Heusler Co2MnGa [Fm-3m], (110) surface, 4.0 Å film
functional: PBE
vacuum work function: 4.3 eV

Na2ReI6 [R-3]
functional: PBE
remark: doubtful: it includes the strain energy of another functional's geometry
heat of formation: -0.7 eV atom⁻¹

TaC (tantalum carbide), (110) slab, ~8 Å thick
functional: PBE
vacuum work function: 4.1 eV

SnSi3Ge4 [P-43m], neutral Si-on-Ge antisite, 32-atom cell, from the pure elements
functional: TPSS
remark: doubtful: it includes the strain energy of another functional's geometry
E$_f$: 0.0 eV

beta-Ge$_3$N$_4$, indium-for-germanium substitution (InGe), 1/12 substitution
functional: PBE
lattice parameter a: 8.235 Å
unit-cell edge length c: 3.154 Å
⟨d⟩ from the doped site to its 4 NNs: 2.058 Å
relative variation of the volume per atom: 3.383 %

GeSi3 [P3m1], neutral Si vacancy (site 4 of 9), 48-atom cell, Si-rich
functional: PBEsol
remark: doubtful
E$_f$: 2.4 eV

TiSnGe2O8 [Cmmm], neutral O vacancy (next to 2 Ge and 1 Ti), 24-atom cell
functional: PBEsol
calculated maximum gap around the Fermi energy: 0.259 eV
calculated highest occupied to lowest unoccupied eigenvalue gap: 0.259 eV

trigonal Cd$_3$S$_2$Te [P3m1, No. 156], biaxially strained by -3% in the ordered crystal's own (0001) plane
functional: LDA
calculated highest occupied to lowest unoccupied eigenvalue gap: 0.000 eV

trigonal NbSiC$_2$ [P3m1, No. 156]
functional: PBEsol
electronic density of states near the Fermi level (within about 0.4 eV): 0.419 states/eV per atom

CaFe2P2, (101) film, about 7 Å thick
functional: PBE
remark: doubtful
electronic density of states near the Fermi level (within about 0.2 eV): 1.096 states/eV per atom

orthorhombic PbSnO$_2$ (lead tin oxide) [Pmm2, No. 25], two-dimensional (2D) nanosheet, N = 2 layers
functional: HSE06
remark: doubtful
E$_{vac}$ − E$_{CBM}$: 3.0 eV

BSbO4 [I-4], (100) surface, 4.8 Å film
functional: PBEsol
E$_{vac}$ − E$_{CBM}$: 3.0 eV

rhombohedral Sn$_3$Se$_5$S [R3, No. 146], two-dimensional (2D) nanosheet, N = 2 layers
functional: PBE+D3(BJ)
remark: doubtful
valence band maximum below the vacuum level: 6.1 eV

rhombohedral GeSb$_2$Se$_4$ [R3m, No. 160]
functional: LDA
remark: doubtful: the gap is so narrow that the bands may be inverted
CBM effective mass: 0.14 mₑ

Cu2ScGaO4 [P-3m1], Sn substituting for Sc, 1 in 4
functional: PET-OMat-S (machine-learned potential)
energy of substitution: 6.3 eV

SnMoS4 [P-6m2], P substituting for S (next to 3 Mo), 1 in 16
functional: vdW-DF2
remark: doubtful
net μ$_{spin}$ per cell: 0.082 μB
maximum local spin moment: 0.026 μB

monoclinic CsRbIn$_2$Te$_4$ (cesium rubidium indium telluride) [C2, No. 5], arsenic-for-tellurium substitution (AsTe) (site 2 of 2), 1/16 substitution
functional: PBE
net μ$_{spin}$ per cell: 1 μB
maximum local spin moment: 0.747 μB

tetragonal K$_2$AlF$_5$ (potassium aluminum fluoride) [P4/mmm, No. 123], silicon-for-aluminum substitution (SiAl), 1/4 substitution
functional: PBE+D3(BJ)
remark: doubtful
net μ$_{spin}$ per cell: 0.000 μB
maximum local spin moment: 0.000 μB

orthorhombic RuNbO$_4$ (ruthenium niobium oxide) [Cmmm, No. 65]
functional: PBE+U
calculated bandgap energy: 0.0 eV

WSi$_2$ (tungsten silicide), (110) slab, ~9 Å thick
functional: PBE
vacuum work function: 4.3 eV

monoclinic InGaS$_3$ (indium gallium sulfide) [Cm, No. 8], (010) surface plane, 7.6 Å thick film
functional: PBEsol
E$_{vac}$ − E$_{CBM}$: 4.6 eV

orthorhombic VWN$_2$ (vanadium tungsten nitride) [Imm2, No. 44]
functional: BLYP
electronic density of states near the Fermi level (within about 0.4 eV): 0.511 states/eV per atom

CuAu-ordered GaAlN2 [P-4m2]
functional: PBE
lattice parameter a: 3.168 Å
unit-cell edge length c: 4.462 Å

monoclinic SnGeSiN$_4$ [Pm, No. 6], bismuth-for-tin substitution (BiSn) (site 1 of 2), 1/4 substitution
functional: r2SCAN
energy of substitution: 3.3 eV